compound & symmetry & method & calculated band gap [eV] & measured \\
\hline
BaTiO₃ & P4mm & GGA-PBEsol & 1.9 & BaTiO3 (perovskite, P4mm): band gap 3.3 eV (approximate) \\